DFT results

bilayer of PtSSe (Se-Pt-S from the bottom) on H-MoTe2 midway between AbA BaC and AbA CbA stacking, stacking listed bottom to top, anions in uppercase, layers strained to a common in-plane lattice constant by DFT (LDA) (remark: not checked against measurements) -> stacking energy relative to AbA BaC 35.12 meV per unit cell, van der Waals gap (distance between facing atomic planes) 3.291 Å, potential step (top vacuum minus bottom vacuum) -823.8 mV